Simulation summary

With DFT-r2SCAN, we obtain for SiS2 (No. 33) ((001) plane strained biaxially by +1.5%, remaining dimensions unchanged) an E_strain of 2.232 meV per atom and a mean in-plane stress σ∥ (positive = tensile) of 1.025 GPa.

Calculations on Sc2OSeF2 (No. 166) with MS1 yield a calculated energy band gap of 2.05 eV.

Calculations on BaCuSn3 (I4mm) with DFT-HSE06 yield a mean atomic volume of 27.1 Å³/atom.

Calculations on Ba2SrAu (No. 38) with r2SCAN+SOC yield a D(E) averaged from about 0.2 eV below to about 0.2 eV above EF of 0.880 states/eV per atom and a ⟨vF⟩ of 2.761 10⁵ m/s.

Calculations on In4NP2As (No. 160) (external pressure of 6 GPa) with TM yield a calculated energy band gap of 0.00 eV.

Calculations on bismuthinite (Bi2S3) ((100) plane strained biaxially by +1.5%, remaining dimensions unchanged) with rVV10 yield a lowest Γ-point phonon frequency excluding acoustic modes (imaginary reported as negative) of 11.19 1/cm.

Calculations on RbKS (No. 131) with DFT-r2SCAN yield a me* of 0.37 mₑ.

With HISS, we obtain for ordered Zr2.5Ti0.5Si2 (No. 83) a D(E) averaged from about 0.2 eV below to about 0.2 eV above EF of 0.570 states/eV per atom.